First-principles data

crystal	symmetry	theory	calculated band gap [eV]
RhNaF4	Cmmm, No. 65	r2SCAN	1.40